First-principles data

## C$_6$H$_{10}$N$_{20}$O$_6$ (P-1, no. 2)
r²SCAN+rVV10 shifted to the HSE06 gap results
long-wavelength refractive index: 1.85
ε$_{inf}$: 3.42
optical constant n at 589 nm: 1.95
long-wavelength Δn: 0.551
birefringence (λ = 589 nm): 0.718
absorption threshold for vertical transitions at α = 1 μm⁻¹: 2.95 eV

## Sr$_2$Mn(CO$_3$)F$_5$ (P2$_1$/c, no. 14)
r²SCAN+U shifted to the HSE06 gap results
long-wavelength refractive index: 1.58
ε$_{inf}$: 2.50
optical constant n at 589 nm: 1.60
long-wavelength Δn: 0.167
birefringence (λ = 589 nm): 0.190
Abbe number V$_d$: 36

## Li$_3$Er$_2$YSe$_6$ (C2/m, no. 12)
r²SCAN shifted to the HSE06 gap results
long-wavelength refractive index: 2.45
ε$_{inf}$: 6.03
optical constant n at 589 nm: 2.62
long-wavelength Δn: 0.104
birefringence (λ = 589 nm): 0.143
absorption threshold for vertical transitions at α = 1 μm⁻¹: 3.60 eV

## K$_3$NpO$_4$(OH)$_2$·2H$_2$O (P2$_1$/c, no. 14)
r²SCAN shifted to the HSE06 gap with spin–orbit coupling results
long-wavelength refractive index: 1.68
ε$_{inf}$: 2.83
optical constant n at 589 nm: 1.71
long-wavelength Δn: 0.145
birefringence (λ = 589 nm): 0.161
Abbe number V$_d$: 32

## BaZn(SO4)2 (P-3)
r²SCAN shifted to the HSE06 gap results
long-wavelength refractive index: 1.65
ε$_{inf}$: 2.73
optical constant n at 589 nm: 1.66
long-wavelength Δn: 0.002
birefringence (λ = 589 nm): 0.002
Abbe number V$_d$: 79

## LiCuAl2S4 (I-4)
r²SCAN shifted to the HSE06 gap results
long-wavelength refractive index: 2.19
ε$_{inf}$: 4.78
optical constant n at 589 nm: 2.26
long-wavelength Δn: 0.021
birefringence (λ = 589 nm): 0.025
Abbe number V$_d$: 21

## α-palladium(II) chloride
r²SCAN+rVV10 shifted to the HSE06 gap results
long-wavelength refractive index: 2.20
ε$_{inf}$: 4.84
optical constant n at 589 nm: 2.35
long-wavelength Δn: 0.530
birefringence (λ = 589 nm): 0.611
absorption threshold for vertical transitions at α = 1 μm⁻¹: 2.84 eV
expt.: refractive index 2.17 (PdCl2 type, at 589 nm, middle principal value)

## LiMnTiF6 (P321)
r²SCAN+U shifted to the HSE06 gap results
long-wavelength refractive index: 1.52
ε$_{inf}$: 2.30
optical constant n at 589 nm: 1.53
long-wavelength Δn: 0.002
birefringence (λ = 589 nm): 0.002
Abbe number V$_d$: 61

## CaLa$_3$Mn$_4$O$_{10}$ (Pc, no. 7)
r²SCAN+U shifted to the HSE06 gap results
long-wavelength refractive index: 2.23
ε$_{inf}$: 4.97
optical constant n at 589 nm: 2.25
long-wavelength Δn: 0.287
birefringence (λ = 589 nm): 0.538
absorption threshold for vertical transitions at α = 1 μm⁻¹: 2.01 eV

## BiMgF$_5$ (C2/c, no. 15)
r²SCAN shifted to the HSE06 gap results
long-wavelength refractive index: 1.58
ε$_{inf}$: 2.48
optical constant n at 589 nm: 1.59
long-wavelength Δn: 0.006
birefringence (λ = 589 nm): 0.007
Abbe number V$_d$: 46

## Tl$_2$Ag$_2$HfTe$_4$ (C2/m, no. 12)
r²SCAN shifted to the HSE06 gap with spin–orbit coupling results
long-wavelength refractive index: 3.80
ε$_{inf}$: 14.4
optical constant n at 589 nm: 4.27
long-wavelength Δn: 0.572
birefringence (λ = 589 nm): 0.378
absorption threshold for vertical transitions at α = 1 μm⁻¹: 0.59 eV

## MgTi$_8$O$_{16}$ (P1, no. 1)
r²SCAN+U shifted to the HSE06 gap results
long-wavelength refractive index: 2.57
ε$_{inf}$: 6.59
optical constant n at 589 nm: 1.93
long-wavelength Δn: 0.223
birefringence (λ = 589 nm): 0.479
absorption threshold for vertical transitions at α = 1 μm⁻¹: 1.18 eV

## C$_{20}$H$_{12}$Cl$_2$N$_2$Pd (P-1, no. 2)
r²SCAN+rVV10 shifted to the HSE06 gap results
long-wavelength refractive index: 2.03
ε$_{inf}$: 4.14
optical constant n at 589 nm: 2.21
long-wavelength Δn: 0.626
birefringence (λ = 589 nm): 0.826
Abbe number V$_d$: 6.0

## TlNO$_2$ (thallium nitrite) (P3$_1$21, no. 152)
r²SCAN shifted to the HSE06 gap results
long-wavelength refractive index: 2.02
ε$_{inf}$: 4.07
optical constant n at 589 nm: 2.10
long-wavelength Δn: 0.089
birefringence (λ = 589 nm): 0.090
Abbe number V$_d$: 15

## BaGeSiS4 (P21/m)
r²SCAN+rVV10 shifted to the HSE06 gap results
long-wavelength refractive index: 2.30
ε$_{inf}$: 5.29
optical constant n at 589 nm: 2.41
long-wavelength Δn: 0.063
birefringence (λ = 589 nm): 0.073
Abbe number V$_d$: 16

## Na$_3$Dy$_2$BiTe$_6$ (C2/m, no. 12)
r²SCAN+rVV10 shifted to the HSE06 gap results
long-wavelength refractive index: 2.86
ε$_{inf}$: 8.17
optical constant n at 589 nm: 3.28
long-wavelength Δn: 0.204
birefringence (λ = 589 nm): 0.349
absorption threshold for vertical transitions at α = 1 μm⁻¹: 2.80 eV

## PrTeI (Pmmn)
r²SCAN+rVV10 shifted to the HSE06 gap results
long-wavelength refractive index: 2.70
ε$_{inf}$: 7.31
optical constant n at 589 nm: 2.80
long-wavelength Δn: 0.335
birefringence (λ = 589 nm): 0.193
absorption threshold for vertical transitions at α = 1 μm⁻¹: 1.07 eV

## Na2Sb(SO4)F3 (Cmce)
r²SCAN shifted to the HSE06 gap results
long-wavelength refractive index: 1.61
ε$_{inf}$: 2.60
optical constant n at 589 nm: 1.63
long-wavelength Δn: 0.081
birefringence (λ = 589 nm): 0.089
Abbe number V$_d$: 46

## Ca4LaO(BO3)3 (Cm)
r²SCAN shifted to the HSE06 gap results
long-wavelength refractive index: 1.72
ε$_{inf}$: 2.95
optical constant n at 589 nm: 1.74
long-wavelength Δn: 0.029
birefringence (λ = 589 nm): 0.030
Abbe number V$_d$: 56

## In3UBr2Cl6 (C2/m)
r²SCAN+U shifted to the HSE06 gap results
long-wavelength refractive index: 2.12
ε$_{inf}$: 4.50
optical constant n at 589 nm: 2.15
long-wavelength Δn: 0.247
birefringence (λ = 589 nm): 0.410
absorption threshold for vertical transitions at α = 1 μm⁻¹: 0.88 eV

## TiS$_2$ (titanium disulfide) (I4/m, no. 87)
r²SCAN shifted to the HSE06 gap results
long-wavelength refractive index: 3.46
ε$_{inf}$: 12.0
optical constant n at 589 nm: 4.46
long-wavelength Δn: 0.601
birefringence (λ = 589 nm): 0.429
absorption threshold for vertical transitions at α = 1 μm⁻¹: 1.14 eV
expt.: TiS2 (P-3m1): refractive index 3.79 (at 589 nm, only one index listed), electronic permittivity 13.7 (in the basal plane, infrared reflectivity)

## Fr$_2$K$_5$O$_2$Cl$_3$ (I4/mmm, no. 139)
r²SCAN+rVV10 shifted to the HSE06 gap results
long-wavelength refractive index: 1.66
ε$_{inf}$: 2.77
optical constant n at 589 nm: 1.73
long-wavelength Δn: 0.114
birefringence (λ = 589 nm): 0.195
absorption threshold for vertical transitions at α = 1 μm⁻¹: 2.30 eV

## ZnMnCl6 (P-31m)
r²SCAN+U+rVV10 shifted to the HSE06 gap results
long-wavelength refractive index: 2.11
ε$_{inf}$: 4.44
optical constant n at 589 nm: 2.38
long-wavelength Δn: 0.074
birefringence (λ = 589 nm): 0.074
absorption threshold for vertical transitions at α = 1 μm⁻¹: 2.38 eV

## Rb$_5$O$_2$Br (Cmcm, no. 63)
r²SCAN+rVV10 shifted to the HSE06 gap results
long-wavelength refractive index: 1.75
ε$_{inf}$: 3.07
optical constant n at 589 nm: 1.96
long-wavelength Δn: 0.163
birefringence (λ = 589 nm): 0.428
absorption threshold for vertical transitions at α = 1 μm⁻¹: 1.87 eV